First-principles data

| Formula | Case | Functional | Remark | Electronic energy change from the isolated reactants to the product complex [kJ/mol] |
|---|---|---|---|---|
| Si-Ge cleavage by aqueous HF/HCl in a Si(GeH3)(OH)2-GeH3 cluster representing SiGe | extra explicit H2O: 3, etchant: 1 mol/L, preassociated, mechanism: associative | ωB97M-V/SMD//B3LYP-D4 | this method missed its lab check | -160.1 |
| reaction Si(OH)3-SiH3 + HF (Si-Si cleavage, aqueous, Si cluster model) | explicit solvation by 4 further H2O, 1 mol dm⁻³ etchant, by an associative mechanism | ωB97M-V/SMD//B3LYP-D4 | this method missed its lab check | -172.8 |